DFT results

Q: What does r2SCAN give for Ge1 Ru4 Si1 Ti2 (P4/mmm)?
A: The bulk modulus B is 258 GPa.